DFT results

| Formula | System | Theory | Remark | Zero-point correction to the activation barrier (from the adsorbed state) [eV] | Zero-point correction to the transition-state energy (relative to the separated reactants) [eV] | Zero-point correction to the adsorption energy before reaction [eV] | Zero-point correction to the reaction energy (from the separated reactants to the separated products) [eV] |
|---|---|---|---|---|---|---|---|
| hydroxylated α-cristobalite SiO$_{2}$(101) (single silanols, 4.9 OH/nm²) | reaction Al-O-H* + SiCl4 → Al-O-SiCl3* + HCl (next cycle's ligand exchange; following O-H* + AlMe3 → O-AlMe2* + CH4 and then O-AlMe2* + H2O → O-AlMe(OH)* + CH4 and then O-AlMe(OH)* + H2O → O-Al(OH)2* + CH4; the grafted Al is bonded to one O and one OH of the surface), simulation box cross-sectional area: 1.63 nm2 | r2SCAN+rVV10 | the starting surface has a lower form | 0.02 | 0.02 | 0.01 | -0.08 |